{"compound": "Sr2BeP2", "space_group": "Cmc2_1, #36", "system": "(100) surface, film 5.9 angstroms in thickness", "method": "HSE06", "remark": "doubtful: it includes the strain energy of another functional's geometry", "surface energy γ [J/m^2]": 0.81}
{"compound": "Mg2CdZnSe4", "space_group": "P3m1", "system": "neutral O interstitial, 32-atom cell, from the pure elements", "method": "HSE06", "remark": "doubtful: it includes the strain energy of another functional's geometry", "E_f [eV]": -0.49}
{"compound": "HgBi2", "space_group": "P-3m1, #164", "system": "(10-10) surface, film 3.9 angstroms in thickness", "method": "PBEsol", "surface energy γ [J/m^2]": 0.32}
{"compound": "RhPtGa4", "space_group": "P4/mmm", "method": "mBEEF", "D(E) averaged from about 0.4 eV below to about 0.4 eV above E_F [states/eV per atom]": 0.424}
{"compound": "BaGd2PdO5", "space_group": "P4/mbm, #127", "system": "(101) surface, film 6.5 angstroms in thickness", "method": "PBEsol", "ionization energy [eV]": 3.95}
{"compound": "CeGaO3", "space_group": "R-3c, #167", "method": "PBEsol", "max. atomic spin moment m_s [μB]": 0.972}
{"compound": "Hf3Pd2CuZn3", "space_group": "P-62m, #189", "system": "In replacing Zn, doped with 16.7% indium", "method": "TM", "D(E) averaged from about 0.4 eV below to about 0.4 eV above E_F [states/eV per atom]": 0.569}
{"compound": "In6GaSb7", "space_group": "C2/m, #12", "system": "Hg replacing In (site 1 of 3), substitution level 1/18", "method": "r2SCAN+D4", "energy of substitution [eV]": 0.43}
{"compound": "KMnSb", "space_group": "P4/nmm", "system": "(100) surface, 4.5 Å film", "method": "PBEsol+DMFT", "remark": "not the ground state", "largest persistent d-electron local moment in the paramagnet [μB]": 3.881, "largest equal-time local magnetic moment of any d shell [μB]": 3.969}
{"compound": "Pb2CdS3", "space_group": "Immm, #71", "system": "(100) surface, film 4.0 angstroms in thickness", "method": "r2SCAN", "mean nearest-neighbor separation [angstrom]": 2.569, "extent of the slab's atomic coordinates along the surface normal [angstrom]": 2.605, "shortest interatomic distance d_min [angstrom]": 2.449}
{"compound": "Tl2HgSiTe4", "space_group": "I-42m, #121", "method": "HISS", "calculated lowest direct bandgap [eV]": 0.949, "reciprocal of the direction-averaged inverse hole effective mass [mₑ]": 0.363}
{"compound": "BaAu2InSn", "space_group": "P4/nmm, #129", "method": "PBEsol", "softest optical mode frequency at q = 0 (negative if unstable) [cm-1]": -29.30}